Simulation summary

Formula; Space group; Case; Method; Remark; Result
4H-SiC; #186; point defect Ir_i, spin state with total moment 1 μB for defect charge +2 and 0 μB for defect charge +1, metastable form of the defect at charge +1; DD-r2SCAN; "one charge is never the lowest (negative U); a lower electronic state was found; such values missed their lab check"; "emission FWHM at 0 K for electron capture in charge state +2 0.31 eV; PL FWHM (0 K, hole capture, initial charge +1) 0.35 eV"
Ti(OiPr)4 adsorbed on bare TiN(100); -; adsorbed as the whole molecule, 0.56 per square nanometre; rev-vdW-DF2; the same calculation in r2SCAN+rVV10 missed its lab check; electronic adsorption energy ΔE_ads, exothermic negative -3.71 eV
a-InGaZnO4 (low density, 5.53 g/cc); -; "O atom (bonded to 2 In and 1 Zn; 2.96 Å from the defect) at an O vacancy holding one H (charge -1; as H on metal; the missing O was bonded to 4 In; nearest metals In at 1.9 Å, In at 2.0 Å, In at 2.5 Å, In at 2.7 Å and Ga at 3.6 Å)"; r2SCAN; "not checked against measurements; a learned potential made the glass; metals trap two of the electrons, and in HSE06 such forms are almost never as stable as charge +1; includes a lasting rearrangement of the glass; without the cell's charged background, about 0.2 eV higher per unit of positive charge; with the core hole its sign may differ"; "O 1s binding energy shift in the initial-state approximation, relative to the O mean in the pristine film -0.53 eV; initial-state contribution to the O 1s binding energy shift, referenced to the same atom with no defect present -0.12 eV"
OSG network (SiCOH) of composition Si30C10O55H30 with a third as many CH3 groups as silicon atoms; -; reaction Si-CH3 + H2 → Si-H + CH4 of one molecule with one Si-CH3 bond, transition state of attack on Si bonded to 3 O and 1 C, at one 1.83 Å bond chosen for a low-energy TS, the leaving C linked to 3 H and 1 Si with angles of 107°, 112° and 113° to that bond; r2SCAN+rVV10; "the glass is a bond-switching model; other bonds change too"; "q_Bader(attacked Si) 3.20 e; QTAIM charge of the leaving C atom -0.50 e; QTAIM charge of the molecule's attacking H atom -0.50 e; Bader charge q(H) of the transferred atom 0.11 e"